Simulation summary

compound  functional  N-H distance in the transition state (breaking bond) [Å]  H-F distance in the transition state (forming bond) [Å]  magnitude of the transition state's imaginary frequency (rigid slab) [cm-1]  net Bader charge on the adsorbate in the transition state [e]  zero-point correction to the forward barrier [eV]
conversion of adsorbed NH3 and adsorbed fluorine into adsorbed NH2 and adsorbed HF on Ir(100)  rev-vdW-DF2  1.51  1.04  306  -0.37  -0.12